First-principles data

r2SCAN+rVV10 predicts that bis(tert-butylimido)bis(dimethylamido)molybdenum adsorbed on a full inhibitor layer of aniline (bound by aniline → C6H6N* + ½ H2; 2.6 per nm²) on clean Mo(110) surface (1.54 nm² supercell) (remark: not checked against measurements) has an energy of molecular adsorption, with negative values meaning bound of -0.95 eV.

r2SCAN gives interstitial O in amorphous InGaZnO4 (charge -1, with O bonded to Zn at 1.98 Å, In at 2.07 Å, Zn at 2.14 Å, In at 2.43 Å) (remark: a learned potential made the glass) a Bader charge on that O atom of -1.05 e.

HSE06 predicts that yttrium at the silicon position in α-quartz silica (P3$_2$21, no. 154) (net charge +1, spin quantum number 1, approx. C1 local symmetry) (remark: a lower, rearranged state exists) has a total spin-up minus spin-down population of the O atoms of 2.01 electrons, a total spin-up minus spin-down population of the Si atoms of 0.00 electrons and a total spin-up minus spin-down population of the Y atoms of -0.01 electrons.

r2SCAN predicts that substitutional Cr solute on the Ru site at a coherent (10$\bar{1}$2) twin boundary in Ru (ruthenium) (P6$_3$/mmc, no. 194) has a q$_{Bader}$(Cr), tighter site in the fault plane of 0.81 e, a d$_{NN}$(Cr), tighter site in the fault plane of 2.476 Å, a Q$_{Bader}$(Cr), far from the fault of 0.86 e, a shortest interatomic distance to Cr at a site far from the fault of 2.621 Å and a relaxation volume far from the fault of -0.9 Å³.